Computed values

| formula | case | theory | remark | E_vac − E_CBM(bulk) averaged over both faces [eV] |
|---|---|---|---|---|
| antipolar o-ZrO2 (001) film (Pbca, freestanding, 6 cation layers thick) | 10.1 × 5.3 × 5.1 Å cell setting, -1.5% equibiaxial strain, adsorbate-free | one-shot HSE06 on r2SCAN+rVV10 orbitals and geometries | not checked against measurements; the k-mesh can miss a band edge | 2.35 |
| a free-standing (001) film of 8 cation layers cut from monoclinic (P21/c) HfO2 | with 2 × (O replaced by 2 F) on each face per 26 Å² cell | HSE06 on r2SCAN+rVV10 geometries | not checked against measurements; the k-mesh can miss a band edge | 4.68 |
| slab model of the tetragonal Hf0.5Zr0.5O2 (100) surface (P42/nmc, free-standing, 8 cation layers) | orientation given in the axes of a 3.6 × 3.6 × 5.2 Å cell, Hf planes alternating with Zr planes, 4 H2O per surface, in-plane cell area 37 Å² | r2SCAN+rVV10 | not checked against measurements; some molecules are loosely bound and turn easily; sensitive to the arrangement of H; the k-mesh can miss a band edge | 2.56 |
| brookite TiO2(010) (Pbca, free-standing slab, 5 cation layers) | pristine surface, indexed using lattice parameters 9.2, 5.4 and 5.1 Å | r2SCAN+rVV10 | not checked against measurements; the k-mesh can miss a band edge | 4.71 |
| a free-standing (11-20) film of 6 cation layers cut from α (corundum, R-3c) Al2O3 | indexed on a 4.8 × 4.8 × 13.0 Å cell, with 2 H2O taken up on each face per 36 Å² cell | one-shot HSE06 on r2SCAN+rVV10 orbitals and geometries | not checked against measurements; sensitive to the arrangement of H; the k-mesh can miss a band edge | -0.83 |
| substrate-free (-201) film of beta-Ga2O3 (C2/m) made up of 6 cationic layers | indexed with a = 12.2 Å, b = 3.0 Å, c = 5.8 Å, slab cell relaxed in plane, per-area values normalized to the as-cut area, no adsorbates | r2SCAN+rVV10 | not checked against measurements; the k-mesh can miss a band edge | 5.35 |
| a free-standing (11-20) film of 5 cation layers cut from wurtzite (P63mc) GaN | bare | one-shot HSE06 on r2SCAN+rVV10 orbitals and geometries | not checked against measurements; the k-mesh can miss a band edge | 3.59 |
| a free-standing (100) film of 12 cation layers cut from rock salt (Fm-3m) MgO | bare | r2SCAN+rVV10 | not checked against measurements; the k-mesh can miss a band edge | -0.30 |
| free-standing (11-20) film of 8 cation layers cut from hexagonal (P-3m1) La2O3 | pristine surface, indexed using lattice parameters 3.9, 3.9 and 6.1 Å | one-shot HSE06 on r2SCAN+rVV10 orbitals and geometries | not checked against measurements; the k-mesh can miss a band edge | -0.33 |